Q: What does BEEF-vdW on rescaled rev-vdW-DF2 geometries give for the Cu_Ti defect 3.8 Å beneath the Si/Ti-terminated (0001) surface of Ti5Si3 (remark: the same calculation in rev-vdW-DF2 missed its lab check on pure metals)?
A: The substitution energy (Cu taken from solid Cu, Ti returned to solid Ti) is 1.45 eV.

Q: What does r2SCAN+rVV10 on rescaled rev-vdW-DF2 geometries give for Ga in place of one Al atom in the top plane of the Al-terminated NiAl(100) surface (remark: the same calculation in rev-vdW-DF2 missed its lab check on pure metals; the clean slab may be magnetic)?
A: The substitution energy (Ga taken from gaseous GaH3 minus 3/2 H2, Al returned to solid Al) is -1.36 eV.

Task: estimate the BEEF-vdW on rescaled rev-vdW-DF2 geometries result for one substitutional silver atom on the titanium sublattice 0.6 Å beneath the Si/Ti-terminated (131) facet of TiSi2 in the C54 structure (a < b < c setting) (remark: the same calculation in rev-vdW-DF2 missed its lab check on pure metals).
Answer: substitution energy (Ag taken from solid Ag, Ti returned to solid Ti) 2.30 eV and segregation energy (from the like site 4.6 Å deep, negative if this site is favored) -0.91 eV

Task: estimate the r2SCAN+rVV10 on rescaled rev-vdW-DF2 geometries result for Sc substituting for one Mo atom at a depth of 4.1 Å in Si-terminated Mo3Si(110) (remark: the same calculation in rev-vdW-DF2 missed its lab check on pure metals).
Answer: substitution energy (Sc taken from solid Sc, Mo returned to solid Mo) 0.01 eV

Q: What does BEEF-vdW on rescaled rev-vdW-DF2 geometries give for TiN(100) with Si in place of one Ti atom 2.2 Å below the surface (remark: the same calculation in rev-vdW-DF2 missed its lab check on pure metals; run without spin, though it may be magnetic)?
A: The substitution energy (Si taken from solid Si, Ti returned to solid Ti) is 3.89 eV.

Task: estimate the r2SCAN+rVV10 on rescaled rev-vdW-DF2 geometries result for Ni in place of one Mo atom 1.2 Å below the Si-terminated hexagonal MoSi2(10-11) surface (remark: the same calculation in rev-vdW-DF2 missed its lab check on pure metals).
Answer: substitution energy (Ni taken from ferromagnetic solid Ni, Mo returned to solid Mo) 0.95 eV and segregation energy (from the like site 4.6 Å deep, negative if this site is favored) -0.89 eV

Task: estimate the r2SCAN+rVV10 on rescaled rev-vdW-DF2 geometries result for Sc in place of one Si atom in the top plane of the Si-terminated ZrSi2(021) surface (axes c < a < b) (remark: the same calculation in rev-vdW-DF2 missed its lab check on pure metals).
Answer: substitution energy (Sc taken from solid Sc, Si returned to solid Si) 0.66 eV and segregation energy (from the like site 5.6 Å deep, negative if this site is favored) -0.56 eV

Q: What does PBEsol on r2SCAN geometries give for Ta-site Nb in amorphous TaB2 (unweighted average over sites) (remark: not checked against measurements; a learned potential made the glass)?
A: The substitution energy (against bulk Nb and bulk Ta) is -0.11 eV.

Q: What does RPBE on rescaled rev-vdW-DF2 geometries give for Zr in place of one Ti atom 5.1 Å below the Si/Ti-terminated TiSi(210) surface (axes b < c < a) (remark: the same calculation in rev-vdW-DF2 missed its lab check on pure metals)?
A: The substitution energy (Zr taken from solid Zr, Ti returned to solid Ti) is -0.07 eV.

Q: What does RPBE on rescaled rev-vdW-DF2 geometries give for Rh occupying a single Si vacancy 3.5 Å below the δ-Ni2Si(100) surface with Ni termination (lattice constants ordered b < a < c) (remark: the same calculation in rev-vdW-DF2 missed its lab check on pure metals; the clean slab may be magnetic)?
A: The substitution energy (Rh taken from solid Rh, Si returned to solid Si) is 2.37 eV.

Task: estimate the r2SCAN+rVV10 on rescaled rev-vdW-DF2 geometries result for a single Nb-for-Ni substitution 5.0 Å under the mixed Ni–Si termination of NiSi(010) (lattice constants ordered b < a < c) (remark: the same calculation in rev-vdW-DF2 missed its lab check on pure metals).
Answer: substitution energy (Nb taken from solid Nb, Ni returned to ferromagnetic solid Ni) 2.13 eV

Q: What does RPBE on rescaled rev-vdW-DF2 geometries give for Ru in place of one Ta atom 3.3 Å below the N-terminated ε-TaN(10-11) surface (remark: the same calculation in rev-vdW-DF2 missed its lab check on pure metals)?
A: The substitution energy (Ru taken from solid Ru, Ta returned to solid Ta) is 2.85 eV.

Task: estimate the BEEF-vdW on rescaled rev-vdW-DF2 geometries result for a single Ir dopant replacing a host atom 3.9 Å under the Pd(100) surface (remark: the same calculation in rev-vdW-DF2 missed its lab check on pure metals).
Answer: substitution energy (Ir taken from solid Ir, Pd returned to solid Pd) 0.43 eV

Task: estimate the r2SCAN+rVV10 on rescaled rev-vdW-DF2 geometries result for a single Sc dopant replacing a host atom 4.4 Å under the W(110) surface (remark: the same calculation in rev-vdW-DF2 missed its lab check on pure metals).
Answer: substitution energy (Sc taken from solid Sc, W returned to solid W) 0.19 eV

Task: estimate the rev-vdW-DF2 result for the Sn_Ru defect 4.2 Å beneath the Al/Ru-terminated (110) surface of RuAl (remark: this method missed its lab check on pure metals).
Answer: substitution energy (Sn taken from solid α-Sn, Ru returned to solid Ru) 1.39 eV

Q: What does r2SCAN+rVV10 on rescaled rev-vdW-DF2 geometries give for a single Nb-for-W substitution 1.2 Å under the terminating Si plane of tetragonal WSi2(112) (remark: the same calculation in rev-vdW-DF2 missed its lab check on pure metals)?
A: The substitution energy (Nb taken from solid Nb, W returned to solid W) is -0.58 eV and the segregation energy (from the like site 5.1 Å deep, negative if this site is favored) is -0.28 eV.

Q: What does r2SCAN+rVV10 on rescaled rev-vdW-DF2 geometries give for a ferromagnetic Ni(100) slab with one Ag-for-Ni substitution 5.2 Å below the surface (remark: the same calculation in rev-vdW-DF2 missed its lab check on pure metals)?
A: The substitution energy (Ag taken from solid Ag, Ni returned to ferromagnetic solid Ni) is 1.28 eV.